DFT results

Task: estimate the DFT (r2SCAN) result for Tl2RuCl2F4 in P-1.
Answer: magnetic moment 0.00 Bohr magnetons per atom